Computed values

With PET-OMat-S (machine-learned potential), we obtain for Zr3Ti3Sn2Ga (P-62m) a GH of 57.16 GPa, a polycrystalline Young's modulus (Hill) of 145.7 GPa, an elastic tensor component C11 of 177.4 GPa, an elastic tensor component C12 of 73.04 GPa, an elastic tensor component C13 of 81.22 GPa and an elastic tensor component C33 of 145.3 GPa. Calculations on HgZn3Se2Te2 (Pmm2) with PET-OMat-S+D3(BJ) (machine-learned potential) yield a GH of 20.39 GPa, a polycrystalline Young's modulus (Hill) of 54.04 GPa, a Poisson's ratio from the Hill-averaged bulk and shear moduli of 0.325, an aggregate compressional wave velocity VP of 3.554 km/s, a transverse acoustic velocity vT in polycrystalline form of 1.808 km/s and a θD from elastic constants of 201.2 K.